Relaxed structures from a DFT study of interstitial C near the interface of SiO2 on the polar faces of 4H-SiC (model 3)

They can include metastable forms and reference structures, such as a clean host or a free molecule. Learned potentials proposed many of the starting structures, and made any amorphous part.

A periodic cell (C92H8O62Si119, charge +2), relaxed in r2SCAN:
281
Lattice="11.0972 0 0 -0.4268 11.089 0 -0.2774 0.1456 26.3739" pbc="T T T"
C 4.128 4.498 0.587
C 3.277 7.487 0.576
C 0.042 0.054 0.733
C 8.036 0.789 0.655
C 5.034 1.526 0.679
C 1.962 2.185 0.732
C 10.131 3.012 0.71
C 7.138 3.764 0.659
C 1.157 5.223 0.725
C 6.315 6.71 0.742
C 5.512 9.648 0.66
C 9.3 5.967 0.778
C 0.335 8.175 0.774
C 8.511 8.985 0.805
C 2.419 10.412 0.827
Si 9.774 1.263 1.249
Si 3.72 2.753 1.204
Si 2.87 5.741 1.237
Si 6.742 2.028 1.283
Si 0.728 3.498 1.306
Si 8.85 4.242 1.296
Si 5.854 4.981 1.277
Si -0.103 6.458 1.342
Si 8.031 7.206 1.319
Si 5.015 7.944 1.274
Si 2.032 8.659 1.35
Si 7.176 10.187 1.347
Si 4.194 10.885 1.257
Si 10.231 9.449 1.382
Si 1.627 0.546 1.599
C 3.727 2.759 3.146
C 9.731 1.276 3.187
C 6.73 2.021 3.184
C 0.748 3.498 3.21
C 8.857 4.236 3.201
C 5.864 4.979 3.176
C 2.887 5.73 3.161
C -0.096 6.46 3.236
C 8.018 7.217 3.215
C 5.014 7.942 3.181
C 2.041 8.667 3.247
C 7.168 10.164 3.229
C 4.173 10.889 3.184
C 10.178 9.427 3.269
C 1.617 0.544 3.396
Si 6.304 0.299 3.826
Si 8.442 2.509 3.814
Si 5.441 3.255 3.792
Si 2.462 3.996 3.791
Si 10.567 4.735 3.831
Si 7.58 5.475 3.812
Si 4.591 6.215 3.795
Si 1.612 6.945 3.84
Si 6.727 8.434 3.822
Si 3.746 9.17 3.832
Si 3.347 1.047 3.86
Si 0.312 1.792 3.88
Si 9.727 7.699 3.853
Si 0.767 9.888 3.92
Si 8.882 10.653 3.853
C 6.304 0.294 5.732
C 8.439 2.511 5.726
C 5.446 3.254 5.707
C 2.466 3.991 5.709
C 10.575 4.738 5.739
C 7.582 5.475 5.723
C 4.598 6.215 5.705
C 1.614 6.95 5.75
C 6.726 8.428 5.731
C 3.744 9.173 5.741
C 3.332 1.043 5.761
C 0.322 1.786 5.775
C 9.719 7.698 5.758
C 0.76 9.904 5.806
C 8.872 10.647 5.76
Si 6.727 2.021 6.331
Si 3.749 2.769 6.345
Si 0.761 3.511 6.347
Si 8.866 4.241 6.335
Si 5.873 4.978 6.325
Si 2.9 5.711 6.302
Si 8.009 7.2 6.348
Si 5.02 7.935 6.332
Si 1.613 0.554 6.384
Si 9.714 1.285 6.368
Si -0.102 6.466 6.351
Si 2.042 8.678 6.372
Si 10.145 9.415 6.402
Si 7.158 10.15 6.354
Si 4.176 10.894 6.362
C 6.724 2.017 8.228
C 3.742 2.763 8.247
C 8.875 4.247 8.234
C 5.872 4.977 8.232
C 2.919 5.69 8.212
C 8.011 7.203 8.25
C 5.014 7.925 8.247
C 1.605 0.558 8.295
C 9.719 1.284 8.259
C 0.771 3.513 8.264
C -0.108 6.474 8.263
C 2.039 8.695 8.284
C 10.155 9.41 8.308
C 7.155 10.138 8.258
C 4.166 10.889 8.26
Si 7.165 3.745 8.826
Si 1.181 5.257 8.789
Si 6.31 6.703 8.849
Si 3.293 7.438 8.791
Si 10.987 0.055 8.92
Si 8.009 0.782 8.853
Si 5.013 1.528 8.861
Si 2.05 2.282 8.899
Si 10.152 3.01 8.859
Si 4.176 4.467 8.868
Si 9.289 5.977 8.863
Si 8.446 8.918 8.911
Si 5.44 9.653 8.868
Si 2.461 10.414 8.899
Si 0.352 8.176 8.954
C 1.932 6.645 10.252
C 7.998 0.772 10.735
C 7.176 3.748 10.701
C 6.295 6.699 10.742
C 10.971 0.088 10.845
C 5.001 1.518 10.758
C 2.057 2.307 10.825
C 10.178 3.036 10.752
C 4.177 4.452 10.793
C 1.291 5.384 10.817
C 9.304 5.992 10.768
C 8.429 8.914 10.839
C 5.4 9.617 10.768
C 2.445 10.419 10.811
C 3.162 7.312 10.85
C 0.278 8.267 10.9
Si 6.724 2.019 11.292
Si 8.882 4.254 11.324
Si 5.905 4.965 11.325
Si 9.663 1.309 11.432
Si 0.761 3.486 11.444
Si 5.047 7.898 11.415
Si 7.134 10.14 11.395
Si 4.162 10.887 11.404
Si 1.586 0.573 11.451
Si 3.78 2.741 11.489
Si -0.179 6.564 11.523
Si 8.005 7.177 11.451
Si 10.093 9.489 11.543
Si 1.961 8.785 11.555
Si 3.012 5.557 11.685
C 6.712 2.007 13.102
C 8.904 4.266 13.144
C 5.856 4.991 13.141
C 1.595 0.601 13.332
C 0.72 3.547 13.303
C 5.002 7.881 13.271
C 7.122 10.124 13.268
C 4.179 10.889 13.284
C 9.604 1.317 13.353
C -0.07 6.5 13.406
C 8.013 7.123 13.378
C 3.792 2.778 13.473
C 2.88 5.665 13.545
C 2.068 8.733 13.45
C 10.13 9.483 13.504
Si 6.311 0.348 13.791
Si 3.352 1.022 13.947
Si 0.226 1.803 13.855
Si 8.279 2.663 13.876
Si 5.653 3.301 13.92
Si 10.5 4.768 13.917
Si 7.537 5.271 13.91
Si 4.67 6.146 13.934
Si 6.731 8.375 13.864
Si 9.691 7.708 14.048
Si 3.846 9.179 13.989
Si 8.755 10.686 14.023
Si 2.391 3.886 14.115
Si 1.636 7.014 14.086
Si 0.777 10.017 14.101
C 7.167 3.735 15.129
O 6.422 0.575 15.4
O 0.068 1.882 15.459
O 10.208 4.836 15.533
O 4.924 5.955 15.521
H 9.692 7.654 15.527
O 6.677 8.272 15.481
O 3.4 0.839 15.562
O 4.21 9.148 15.609
O 8.429 10.71 15.645
O 2.034 3.61 15.719
O 1.749 7.224 15.702
O 0.994 10.246 15.732
H 7.175 3.726 16.215
Si 5.534 8.767 16.528
Si 7.086 11.14 16.482
Si 2.387 0.158 16.632
Si 0.975 2.631 16.567
Si 10.495 4.884 17.136
Si 4.732 6.06 17.126
Si 1.863 6.753 17.264
O 6.281 9.978 17.293
O 1.664 1.423 17.362
O 7.889 1.243 17.471
O -0.05 3.412 17.533
O 0.611 5.832 17.502
O 3.184 5.869 17.463
O 5.199 7.56 17.54
O 5.533 4.881 17.843
O 2.727 10.518 17.825
O 9.31 5.524 18.024
O 1.829 7.842 18.443
Si 7.606 1.681 18.988
O 7.055 3.197 19.043
Si 5.735 4.106 19.255
O 10.505 7.651 19.424
Si 9.615 6.278 19.467
Si 2.588 10.527 19.45
O 4.474 3.169 19.634
O 6.534 0.685 19.695
Si 0.902 8.222 19.742
O 9.011 1.604 19.783
O 1.157 9.831 19.841
O 3.841 9.612 19.925
O 8.165 6.677 20.026
O 3.074 0.94 20.062
O 10.418 5.165 20.344
O 5.975 5.217 20.395
O 5.874 7.871 20.516
Si 3.854 2.178 20.774
Si 6.767 6.561 20.821
Si 4.779 8.934 21.058
O 1.346 7.621 21.184
Si 6.287 0.599 21.314
Si 9.066 1.689 21.394
O 5.035 1.544 21.684
O 2.922 3.047 21.756
O 9.414 3.19 21.833
Si 10.358 4.494 21.817
O 5.585 10.158 21.766
O 10.144 0.657 21.997
O 7.617 1.229 21.987
O 2.795 5.697 22.089
O 3.807 8.131 22.057
Si 2.464 7.271 22.305
O 0.695 4.141 22.441
O 7.111 6.417 22.398
Si 2.296 4.252 22.622
O 9.65 5.581 22.759
O 8.744 9.633 23.246
Si 8.272 6.008 23.436
Si 9.512 11.05 23.433
O 2.01 7.591 23.865
O -0.115 11.005 24.102
O 2.709 4.19 24.206
O 8.687 7.28 24.328
Si 8.068 8.741 24.414
O 9.046 0.829 24.458
O 7.794 4.909 24.493
O 6.46 8.613 24.517
O 5.291 4.139 24.592
O 7.15 2.429 24.65
O 4.089 6.412 24.749
O 3.963 9.116 24.677
O 5.969 11.103 24.651
Si 3.173 7.735 25.037
Si 3.926 4.827 25.087
Si 7.604 0.99 25.169
Si 6.77 3.878 25.174
Si 5.393 9.675 25.172
Si 0.831 0.389 25.543
O 1.368 1.965 25.689
O 8.545 9.449 25.783
O 1.754 10.546 25.778
H 4.766 1.652 25.953
H 9.884 3.181 25.985
H 0.825 5.364 25.999
H 6.057 6.857 26.021
H 0.057 8.332 26.049
H 9.056 6.129 26.063

A periodic cell (C92H8O62Si119, charge +2), relaxed in r2SCAN:
281
Lattice="11.0972 0 0 -0.4268 11.089 0 -0.2774 0.1456 26.3739" pbc="T T T"
C 4.124 4.48 0.587
C 3.275 7.468 0.573
C 0.041 0.037 0.725
C 8.031 0.773 0.653
C 5.029 1.508 0.678
C 1.962 2.165 0.724
C 10.128 2.994 0.7
C 7.129 3.747 0.652
C 1.156 5.203 0.717
C 6.31 6.692 0.738
C 5.508 9.63 0.659
C 9.294 5.948 0.767
C 0.333 8.156 0.765
C 8.507 8.968 0.799
C 2.417 10.393 0.822
Si 9.772 1.245 1.24
Si 3.717 2.736 1.205
Si 2.867 5.722 1.234
Si 6.737 2.01 1.281
Si 0.728 3.477 1.295
Si 8.842 4.222 1.282
Si 5.847 4.964 1.277
Si -0.106 6.437 1.328
Si 8.026 7.187 1.308
Si 5.012 7.925 1.272
Si 2.029 8.64 1.343
Si 7.171 10.169 1.343
Si 4.19 10.868 1.255
Si 10.229 9.431 1.37
Si 1.626 0.527 1.592
C 3.724 2.741 3.148
C 9.729 1.256 3.178
C 6.724 2.002 3.182
C 0.751 3.472 3.197
C 8.847 4.213 3.185
C 5.858 4.961 3.177
C 2.886 5.708 3.155
C -0.099 6.435 3.222
C 8.012 7.197 3.204
C 5.01 7.922 3.18
C 2.04 8.646 3.239
C 7.162 10.144 3.225
C 4.169 10.87 3.183
C 10.175 9.407 3.259
C 1.616 0.524 3.389
Si 6.3 0.28 3.825
Si 8.436 2.486 3.805
Si 5.436 3.237 3.795
Si 2.459 3.98 3.796
Si 10.56 4.7 3.803
Si 7.575 5.455 3.805
Si 4.584 6.196 3.804
Si 1.613 6.92 3.825
Si 9.721 7.675 3.831
Si 6.722 8.413 3.821
Si 3.747 9.151 3.827
Si 8.876 10.634 3.836
Si 3.345 1.029 3.86
Si 0.311 1.77 3.873
Si 0.768 9.867 3.906
C 6.3 0.274 5.734
C 8.433 2.484 5.718
C 5.443 3.237 5.709
C 2.462 3.98 5.717
C 10.564 4.683 5.696
C 7.578 5.455 5.718
C 4.588 6.199 5.717
C 1.612 6.923 5.728
C 9.716 7.668 5.733
C 6.721 8.409 5.732
C 3.749 9.155 5.737
C 8.863 10.629 5.744
C 3.329 1.025 5.763
C 0.321 1.757 5.768
C 0.762 9.878 5.794
Si 6.722 2.002 6.331
Si 3.743 2.756 6.35
Si 0.758 3.482 6.347
Si 8.858 4.212 6.319
Si 5.866 4.966 6.329
Si 2.891 5.701 6.346
Si -0.107 6.397 6.274
Si 8.005 7.181 6.34
Si 2.055 8.647 6.341
Si 10.134 9.397 6.344
Si 1.613 0.531 6.38
Si 9.712 1.263 6.359
Si 5.016 7.916 6.354
Si 7.154 10.129 6.354
Si 4.173 10.877 6.365
C -0.11 6.372 8.146
C 6.72 2.001 8.228
C 3.736 2.759 8.248
C 8.866 4.215 8.218
C 5.864 4.975 8.232
C 8.015 7.191 8.248
C 1.607 0.53 8.301
C 9.718 1.253 8.253
C 0.762 3.479 8.255
C 2.886 5.713 8.262
C 5.01 7.922 8.265
C 2.045 8.65 8.265
C 10.142 9.394 8.272
C 7.163 10.124 8.263
C 4.163 10.872 8.265
Si 0.315 8.089 8.597
Si 7.15 3.736 8.822
Si 9.286 5.942 8.824
Si 8.007 0.771 8.858
Si 5.005 1.526 8.864
Si 2.047 2.264 8.906
Si 10.146 2.982 8.855
Si 4.157 4.478 8.881
Si 1.186 5.198 8.858
Si 6.309 6.701 8.864
Si 3.311 7.425 8.918
Si 8.447 8.903 8.917
Si 5.45 9.647 8.884
Si 2.461 10.386 8.903
Si 10.566 11.128 8.917
C 0.26 7.831 10.443
C 8.002 0.778 10.743
C 10.149 3.004 10.748
C 7.155 3.759 10.696
C 9.295 5.973 10.739
C 5.001 1.553 10.761
C 2.056 2.289 10.829
C 4.148 4.504 10.787
C 1.197 5.211 10.789
C 6.33 6.725 10.755
C 5.452 9.657 10.785
C 2.483 10.442 10.822
C -0.113 0.11 10.856
C 3.296 7.456 10.865
C 8.479 8.925 10.871
Si 6.724 2.033 11.299
Si 8.86 4.228 11.315
Si 5.877 4.995 11.319
C 0.45 8.693 11.345
Si 9.644 1.336 11.444
Si 0.746 3.486 11.418
Si 5.054 7.928 11.422
Si 7.146 10.161 11.418
Si 4.215 10.927 11.416
Si 1.62 0.585 11.469
Si 3.768 2.795 11.483
Si 2.883 5.708 11.501
Si -0.14 6.251 11.497
Si 8.026 7.172 11.461
Si 2.305 8.819 11.686
Si 9.986 9.665 11.727
C 6.723 2.023 13.111
C 8.912 4.282 13.137
C 5.864 5.008 13.135
C 1.614 0.606 13.345
C 0.716 3.54 13.299
C 5.048 7.907 13.301
C 7.149 10.143 13.3
C 4.204 10.906 13.302
C 9.614 1.333 13.372
C -0.052 6.524 13.36
C 8.037 7.131 13.383
C 3.797 2.803 13.466
C 2.875 5.695 13.456
C 2.142 8.764 13.554
C 10.123 9.525 13.617
Si 6.327 0.368 13.812
Si 0.245 1.819 13.866
Si 8.286 2.685 13.884
Si 5.654 3.326 13.913
Si 10.517 4.771 13.914
Si 7.539 5.287 13.903
Si 4.65 6.159 13.898
Si 6.759 8.381 13.889
Si 3.373 1.05 13.953
Si 2.394 3.931 14.072
Si 1.674 7.006 14.076
Si 9.71 7.699 14.053
Si 3.917 9.197 14.062
Si 8.748 10.732 14.101
Si 0.82 10.044 14.158
C 7.175 3.759 15.127
O 6.413 0.583 15.424
O 0.104 1.872 15.472
O 10.231 4.883 15.527
O 4.882 5.963 15.499
H 9.745 7.615 15.528
O 6.754 8.29 15.511
O 3.427 0.863 15.568
O 2.035 3.661 15.692
O 1.721 7.186 15.701
O 4.284 9.166 15.671
O 8.43 10.779 15.712
O 1.015 10.29 15.782
H 7.179 3.754 16.213
Si 7.495 0.092 16.528
Si 1.001 2.671 16.555
Si 5.61 8.758 16.57
Si 2.418 0.211 16.659
Si 10.505 4.906 17.136
Si 4.744 6.053 17.109
Si 1.862 6.763 17.272
O 6.321 9.987 17.343
O 1.719 1.496 17.376
O 7.829 1.312 17.495
O -0.056 3.425 17.51
O 3.201 5.915 17.493
O 5.281 7.525 17.549
O 0.627 5.827 17.55
O 5.517 4.842 17.81
O 2.747 10.563 17.851
O 9.312 5.547 18.012
O 1.81 7.881 18.424
Si 7.58 1.717 19.026
O 7.049 3.237 19.12
Si 5.708 4.13 19.258
O 10.499 7.663 19.434
Si 9.608 6.29 19.463
Si 2.586 10.546 19.471
O 6.508 0.712 19.724
O 4.455 3.187 19.651
Si 0.897 8.24 19.738
O 8.995 1.604 19.796
O 1.15 9.85 19.847
O 3.83 9.62 19.943
O 8.154 6.683 20.015
O 3.071 0.949 20.1
O 10.4 5.169 20.34
O 5.916 5.284 20.361
O 5.896 7.927 20.525
Si 3.846 2.196 20.797
Si 6.754 6.591 20.809
Si 4.775 8.955 21.076
O 1.356 7.633 21.174
Si 6.272 0.624 21.343
Si 9.062 1.687 21.406
O 5.033 1.584 21.716
O 2.902 3.053 21.773
O 9.413 3.187 21.84
Si 10.344 4.5 21.815
O 5.555 10.188 21.798
O 10.14 0.651 22
O 7.616 1.232 22.008
O 2.79 5.699 22.088
O 3.816 8.123 22.064
Si 2.466 7.273 22.3
O 0.679 4.16 22.446
O 7.093 6.418 22.385
Si 2.278 4.263 22.63
O 9.627 5.581 22.754
O 8.738 9.621 23.24
Si 8.247 6.004 23.428
Si 9.509 11.036 23.431
O 2.009 7.584 23.863
O -0.117 10.983 24.097
O 2.685 4.198 24.215
O 8.669 7.269 24.326
Si 8.058 8.732 24.409
O 9.046 0.811 24.462
O 7.759 4.907 24.482
O 6.451 8.607 24.51
O 7.158 2.418 24.647
O 5.269 4.103 24.589
O 4.091 6.398 24.748
O 3.957 9.106 24.678
O 5.961 11.097 24.654
Si 3.172 7.72 25.034
Si 3.917 4.814 25.088
Si 7.602 0.977 25.168
Si 6.753 3.862 25.168
Si 5.385 9.666 25.17
Si 0.832 0.37 25.536
O 1.373 1.944 25.68
O 8.538 9.438 25.779
O 1.753 10.525 25.773
H 4.759 1.635 25.952
H 9.882 3.16 25.975
H 0.83 5.343 25.991
H 6.046 6.837 26.016
H 0.058 8.314 26.04
H 9.049 6.111 26.052

A periodic cell (C92H8O62Si119, charge +1, net moment 1 μB), relaxed in r2SCAN:
281
Lattice="11.0972 0 0 -0.4268 11.089 0 -0.2774 0.1456 26.3739" pbc="T T T"
C 4.121 4.483 0.586
C 3.271 7.471 0.571
C 0.036 0.039 0.723
C 8.027 0.775 0.652
C 5.025 1.511 0.677
C 1.958 2.168 0.722
C 10.125 2.997 0.699
C 7.126 3.75 0.652
C 1.153 5.206 0.716
C 6.306 6.694 0.736
C 5.504 9.632 0.657
C 9.291 5.951 0.765
C 0.329 8.158 0.763
C 8.503 8.971 0.797
C 2.413 10.396 0.819
Si 9.769 1.249 1.244
Si 3.713 2.738 1.209
Si 2.863 5.724 1.238
Si 6.732 2.013 1.284
Si 0.725 3.48 1.298
Si 8.84 4.225 1.286
Si 5.845 4.967 1.281
Si -0.109 6.44 1.331
Si 8.023 7.189 1.311
Si 5.008 7.927 1.276
Si 2.025 8.643 1.346
Si 7.167 10.171 1.346
Si 4.186 10.87 1.258
Si 10.225 9.433 1.373
Si 1.623 0.53 1.592
C 3.72 2.744 3.147
C 9.726 1.26 3.175
C 6.721 2.004 3.18
C 0.748 3.474 3.195
C 8.844 4.216 3.183
C 5.855 4.964 3.177
C 2.884 5.711 3.154
C -0.102 6.437 3.22
C 8.008 7.2 3.203
C 5.007 7.924 3.178
C 2.037 8.649 3.236
C 7.158 10.147 3.221
C 4.165 10.873 3.18
C 10.172 9.41 3.255
C 1.613 0.527 3.386
Si 6.296 0.281 3.829
Si 8.433 2.489 3.808
Si 5.433 3.239 3.799
Si 2.455 3.983 3.801
Si 10.557 4.702 3.806
Si 7.572 5.458 3.81
Si 4.581 6.199 3.809
Si 1.61 6.923 3.831
Si 9.718 7.678 3.836
Si 6.719 8.416 3.826
Si 3.743 9.153 3.831
Si 8.871 10.638 3.838
Si 3.341 1.031 3.864
Si 0.308 1.772 3.877
Si 0.765 9.87 3.909
C 6.297 0.276 5.732
C 8.429 2.486 5.715
C 5.44 3.24 5.709
C 2.459 3.982 5.717
C 10.561 4.684 5.692
C 7.576 5.458 5.717
C 4.585 6.201 5.717
C 1.609 6.926 5.726
C 9.714 7.672 5.731
C 6.718 8.411 5.731
C 3.746 9.158 5.733
C 8.857 10.634 5.735
C 3.327 1.027 5.762
C 0.319 1.759 5.766
C 0.759 9.882 5.788
Si 6.719 2.003 6.336
Si 8.857 4.214 6.324
Si 5.864 4.969 6.335
Si -0.11 6.399 6.282
Si 8.005 7.185 6.346
Si 10.13 9.405 6.35
Si 1.61 0.53 6.387
Si 9.709 1.264 6.363
Si 3.74 2.758 6.356
Si 0.754 3.483 6.353
Si 2.886 5.705 6.354
Si 5.011 7.919 6.361
Si 2.051 8.652 6.352
Si 7.153 10.131 6.359
Si 4.17 10.877 6.372
C -0.115 6.367 8.137
C 6.717 2.001 8.228
C 3.734 2.76 8.248
C 8.862 4.215 8.216
C 5.863 4.976 8.233
C 8.015 7.194 8.248
C 10.139 9.407 8.248
C 1.607 0.53 8.3
C 9.716 1.256 8.251
C 0.761 3.478 8.254
C 2.882 5.715 8.264
C 5.002 7.923 8.267
C 2.034 8.655 8.251
C 7.162 10.124 8.262
C 4.159 10.872 8.267
Si 0.297 8.087 8.635
Si 7.149 3.736 8.825
Si 9.288 5.944 8.832
Si 8.007 0.769 8.86
Si 5.003 1.524 8.869
Si 2.044 2.262 8.91
Si 10.144 2.983 8.858
Si 4.154 4.481 8.884
Si 1.18 5.201 8.867
Si 6.307 6.705 8.867
Si 3.291 7.434 8.928
Si 8.461 8.906 8.921
Si 5.449 9.646 8.889
Si 2.454 10.376 8.911
Si 10.564 11.126 8.919
C 0.248 7.803 10.401
C 8.003 0.776 10.743
C 10.146 3.003 10.748
C 7.154 3.752 10.698
C 9.29 5.952 10.738
C 5.003 1.548 10.763
C 2.059 2.278 10.829
C 4.15 4.502 10.787
C 1.199 5.179 10.79
C 6.33 6.725 10.756
C 5.455 9.655 10.787
C 2.486 10.434 10.828
C -0.115 0.123 10.853
C 3.29 7.455 10.874
C 8.491 8.925 10.87
Si 6.724 2.028 11.298
Si 8.861 4.228 11.313
Si 5.879 4.994 11.317
Si 9.651 1.333 11.438
Si 0.749 3.477 11.415
Si -0.12 6.28 11.447
Si 5.047 7.926 11.423
C 0.458 8.676 11.358
Si 7.157 10.154 11.417
Si 4.208 10.918 11.415
Si 1.621 0.574 11.463
Si 3.768 2.791 11.479
Si 2.875 5.705 11.493
Si 8.039 7.169 11.45
Si 2.257 8.803 11.707
Si 10.035 9.643 11.715
C 6.728 2.022 13.112
C 8.917 4.281 13.139
C 5.867 5.008 13.134
C 1.617 0.601 13.345
C 0.719 3.535 13.298
C -0.043 6.529 13.341
C 5.054 7.907 13.306
C 7.153 10.143 13.302
C 4.208 10.905 13.305
C 9.617 1.333 13.37
C 8.044 7.13 13.376
C 3.8 2.801 13.465
C 2.878 5.694 13.455
C 2.161 8.768 13.591
C 10.125 9.531 13.629
Si 6.33 0.366 13.808
Si 3.375 1.046 13.947
Si 0.248 1.815 13.861
Si 8.293 2.685 13.88
Si 5.658 3.325 13.91
Si 10.528 4.782 13.896
Si 7.546 5.288 13.896
Si 4.652 6.16 13.891
Si 6.768 8.379 13.883
Si 9.722 7.703 14.04
Si 2.396 3.932 14.066
Si 1.675 7.009 14.073
Si 3.921 9.195 14.07
Si 8.758 10.729 14.097
Si 0.822 10.038 14.165
C 7.178 3.759 15.125
O 6.409 0.581 15.425
O 0.113 1.862 15.47
O 10.259 4.898 15.52
O 4.878 5.966 15.499
H 9.751 7.601 15.516
O 6.774 8.288 15.509
O 3.428 0.867 15.568
O 2.038 3.665 15.694
O 1.705 7.155 15.708
O 4.305 9.166 15.683
O 8.434 10.796 15.713
O 1.01 10.296 15.794
H 7.183 3.755 16.21
Si 7.498 0.097 16.52
Si 1.004 2.67 16.547
Si 5.633 8.757 16.566
Si 2.417 0.218 16.655
Si 10.518 4.906 17.126
Si 4.753 6.059 17.104
Si 1.864 6.754 17.274
O 6.341 9.986 17.346
O 1.725 1.504 17.381
O 7.817 1.319 17.495
O -0.062 3.419 17.502
O 3.215 5.931 17.514
O 0.644 5.806 17.591
O 5.31 7.522 17.552
O 5.519 4.838 17.805
O 2.748 10.572 17.853
O 9.32 5.55 18.003
O 1.804 7.886 18.419
Si 7.573 1.719 19.023
O 7.045 3.24 19.136
Si 5.703 4.133 19.253
O 10.495 7.665 19.441
Si 9.611 6.287 19.453
Si 2.585 10.547 19.467
O 6.502 0.716 19.726
O 4.451 3.189 19.65
Si 0.896 8.242 19.733
O 8.989 1.603 19.796
O 1.15 9.852 19.85
O 3.828 9.619 19.944
O 8.155 6.672 20.012
O 3.072 0.947 20.108
O 10.401 5.167 20.337
O 5.902 5.292 20.354
O 5.906 7.935 20.531
Si 3.844 2.199 20.796
Si 6.754 6.59 20.803
Si 4.775 8.958 21.074
O 1.358 7.635 21.171
Si 6.267 0.629 21.345
Si 9.057 1.688 21.404
O 5.031 1.593 21.72
O 2.897 3.055 21.772
O 9.414 3.187 21.839
Si 10.343 4.502 21.811
O 5.548 10.194 21.8
O 10.134 0.651 22
O 7.612 1.237 22.01
O 2.788 5.701 22.088
O 3.82 8.121 22.061
Si 2.466 7.276 22.298
O 0.677 4.164 22.448
O 7.089 6.406 22.379
Si 2.277 4.265 22.631
O 9.625 5.583 22.75
O 8.73 9.624 23.238
Si 8.244 6.001 23.424
Si 9.502 11.039 23.433
O 2.007 7.589 23.859
O -0.124 10.987 24.097
O 2.687 4.198 24.214
O 8.66 7.27 24.318
Si 8.05 8.733 24.406
O 9.038 0.818 24.459
O 7.765 4.899 24.478
O 6.443 8.607 24.505
O 7.143 2.417 24.646
O 5.271 4.118 24.585
O 4.083 6.402 24.745
O 3.952 9.108 24.675
O 5.958 11.095 24.651
Si 3.167 7.724 25.037
Si 3.915 4.818 25.092
Si 7.595 0.98 25.171
Si 6.751 3.865 25.17
Si 5.38 9.666 25.172
Si 0.826 0.372 25.538
O 1.369 1.946 25.677
O 8.53 9.438 25.774
O 1.748 10.528 25.769
H 4.755 1.639 25.951
H 9.88 3.164 25.973
H 0.827 5.346 25.99
H 6.043 6.837 26.014
H 0.055 8.317 26.038
H 9.047 6.113 26.051
